crystal; symmetry; method; computed band gap [eV]
KInF3; R-3; HSE06; 4.02